* CsCl-type InLa, neutral lanthanum-site vacancy (VLa), 32-atom cell, In-rich: vdW-DF-cx (remark: doubtful: it includes the strain energy of another functional's geometry) E$_{form}$ 1.17 eV
* BaNiRuGe2 [I-4m2], (100) surface, 8.1 Å film: DFT-HSE06 calculated energy band gap 0.00 eV
* LiNbO3-type NiO$_{3}$Ti, substitutional antimony impurity at the nickel site (SbNi), 1 in 8: DFT-PBEsol (remark: not the ground state; doubtful: two programs disagree under PBEsol) substitution energy 0.93 eV
* Co$_{9}$Ir$_{2}$Ru [P-6m2]: DFT-HSE06 highest spin moment of any atom 2.139 μ_B